HfNb3 (P4/mmm, tetragonal) / OFR2 / density of states N(E) averaged over approximately EF ± 0.2 eV 1.662 states/eV per atom / average Fermi velocity 4.270 10⁵ m/s
AgCd2Ga (R3m, rhombohedral) / LDA / density of states N(E) averaged over approximately EF ± 0.2 eV 0.288 states/eV per atom / average Fermi velocity 9.977 10⁵ m/s